1. Cl2 La2 Se1 Te1 (Pmm2, no. 25): rVV10 (remark: doubtful: the cell and its end members may not have kept one structure) ΔH_mix relative to LaSeCl (Pmmn) and LaTeCl (Pmmn) 35.05 meV/atom